{"compound": "ordered Sc0.75Al0.25N", "space_group": "R-3m", "system": "(11-20) face, d_slab = 6.2 Å", "method": "GGA-PBEsol", "surface formation energy [J m-2]": 2.64}
{"compound": "CdSiN2", "space_group": "R3m", "system": "(11-20) face, d_slab = 7.8 Å", "method": "GGA-PBEsol", "surface formation energy [J m-2]": 0.54}
{"compound": "Sn3STe2", "space_group": "P-3m1", "system": "(10-10) face, d_slab = 7.5 Å", "method": "MACE-MPA-0 (machine-learned potential)", "surface formation energy [J m-2]": 0.23}
{"compound": "Si3C", "space_group": "Imm2", "system": "(110) face, d_slab = 6.5 Å", "method": "PET-OMat-S (machine-learned potential)", "surface formation energy [J m-2]": 1.48}
{"compound": "orthorhombic strontium stannate", "space_group": "Pnma", "system": "(001) face, d_slab = 8.7 Å", "method": "PET-OMAD-S+D3(BJ) (machine-learned potential)", "surface formation energy [J m-2]": 1.63}
{"compound": "GeSiN2O", "space_group": "P21", "system": "(100) face, d_slab = 4.8 Å", "method": "GGA-PBE", "remark": "doubtful: it includes the strain energy of another functional's geometry", "surface formation energy [J m-2]": 1.58}
{"compound": "fcc Ca", "space_group": "Fm-3m", "system": "(110) surface, 17.4 Å film", "method": "PET-OMAD-S (machine-learned potential)", "surface formation energy [J m-2]": 0.50}
{"compound": "thortveitite (Sc2Si2O7)", "space_group": "C2/m", "system": "(110) surface, 5.1 Å film", "method": "GGA-PBE", "remark": "doubtful: it includes the strain energy of another functional's geometry", "surface formation energy [J m-2]": 0.86}
{"compound": "Cs2NiO2", "space_group": "I4/mmm", "system": "(110) face, d_slab = 9.2 Å", "method": "PBE+U", "remark": "doubtful: it includes the strain energy of another functional's geometry", "surface formation energy [J m-2]": 0.17}
{"compound": "AgCrTe2", "space_group": "P-3m1", "system": "(11-20) face, d_slab = 4.2 Å", "method": "AM05", "remark": "doubtful: it includes the strain energy of another functional's geometry", "surface formation energy [J m-2]": 0.30}
{"compound": "AlBN2", "space_group": "Cm", "system": "(010) face, d_slab = 5.4 Å", "method": "SevenNet-0 (machine-learned potential)", "surface formation energy [J m-2]": 1.39}
{"compound": "Ru", "space_group": "Fm-3m", "system": "(111) surface, 6.5 Å film", "method": "WC", "remark": "doubtful: it includes the strain energy of another functional's geometry", "surface formation energy [J m-2]": 2.59}
{"compound": "chalcopyrite cadmium germanium arsenide", "space_group": "I-42d", "system": "(110) face, d_slab = 16.8 Å", "method": "GGA-PBEsol", "surface formation energy [J m-2]": 0.58}
{"compound": "ZrN", "space_group": "P63/mmc", "system": "(10-10) surface, 11.0 Å film", "method": "GGA-PBEsol", "surface formation energy [J m-2]": 1.75}
{"compound": "Cu2InAlO4", "space_group": "R-3m", "system": "(11-20) face, d_slab = 6.1 Å", "method": "GGA-PBE", "remark": "doubtful: it includes the strain energy of another functional's geometry", "surface formation energy [J m-2]": 0.65}
{"compound": "Ru2Pt", "space_group": "C2/m", "system": "(110) face, d_slab = 10.4 Å", "method": "r²SCAN", "remark": "doubtful: it includes the strain energy of another functional's geometry", "surface formation energy [J m-2]": 2.95}
{"compound": "TiNbO4", "space_group": "Cmmm", "system": "(100) face, d_slab = 9.9 Å", "method": "SevenNet-l3i5 (machine-learned potential)", "surface formation energy [J m-2]": 0.80}
{"compound": "TaVN2", "space_group": "Imm2", "system": "(100) face, d_slab = 5.7 Å", "method": "GGA-PBE", "surface formation energy [J m-2]": 3.18}
{"compound": "Ga3AsBi2", "space_group": "Imm2", "system": "(010) face, d_slab = 13.0 Å", "method": "GGA-PBEsol", "surface formation energy [J m-2]": 0.42}
{"compound": "YSc2InN4", "space_group": "I-4m2", "system": "(100) surface, 11.5 Å film", "method": "LDA", "remark": "doubtful: it includes the strain energy of another functional's geometry", "surface formation energy [J m-2]": 1.28}
{"compound": "Ba2AgSb", "space_group": "Fm-3m", "system": "(110) face, d_slab = 11.6 Å", "method": "r²SCAN", "remark": "doubtful: it includes the strain energy of another functional's geometry", "surface formation energy [J m-2]": 0.47}
{"compound": "BaAgAs", "space_group": "P63/mmc", "system": "(11-20) face, d_slab = 4.6 Å", "method": "PET-OMAD-S (machine-learned potential)", "surface formation energy [J m-2]": 0.69}
{"compound": "magnesium oxide", "space_group": "Fm-3m", "system": "(001) face, d_slab = 12.6 Å", "method": "PET-OMAD-S (machine-learned potential)", "surface formation energy [J m-2]": 0.96, "lab value": "surface energy 1.2 J/m² ((001) face, extrapolated to 0 K, cleavage or contact angle)"}
{"compound": "MnSnGe", "space_group": "P4/nmm", "system": "(100) face, d_slab = 6.5 Å", "method": "GGA-PBE", "remark": "not the ground state", "surface formation energy [J m-2]": 0.62}
{"compound": "lanthanum ditelluride", "space_group": "Pma2", "system": "(100) face, d_slab = 20.3 Å", "method": "vdW-DF", "remark": "doubtful: it includes the strain energy of another functional's geometry", "surface formation energy [J m-2]": 0.58}
{"compound": "ordered WSi1.5Ge0.5", "space_group": "Amm2", "system": "(010) face, d_slab = 4.6 Å", "method": "GGA-PBEsol", "surface formation energy [J m-2]": 2.29}
{"compound": "gallium-I", "system": "(010) face, d_slab = 15.5 Å", "method": "GGA-PBE", "surface formation energy [J m-2]": 0.82, "lab value": "Ga (Cmce): mean surface energy 0.767 J/m² (283 to 293 K)"}
{"compound": "WGeSi", "space_group": "P4/nmm", "system": "(100) surface, 9.8 Å film", "method": "PET-MAD-S 1.6 (machine-learned potential)", "surface formation energy [J m-2]": 2.41}
{"compound": "MgPdO2", "space_group": "R-3m", "system": "(10-10) face, d_slab = 5.3 Å", "method": "r²SCAN", "remark": "doubtful: it includes the strain energy of another functional's geometry", "surface formation energy [J m-2]": 0.85}
{"compound": "antimony arsenide", "space_group": "R3m", "system": "(11-20) face, d_slab = 18.3 Å", "method": "LDA", "remark": "doubtful: it includes the strain energy of another functional's geometry", "surface formation energy [J m-2]": 0.82}
{"compound": "sodium niobate", "space_group": "R3c", "system": "(11-20) face, d_slab = 11.0 Å", "method": "LDA", "remark": "doubtful: it includes the strain energy of another functional's geometry", "surface formation energy [J m-2]": 1.20}
{"compound": "TiSiN2O", "space_group": "Cc", "system": "(010) surface, 8.7 Å film", "method": "GGA-PBEsol", "surface formation energy [J m-2]": 1.59}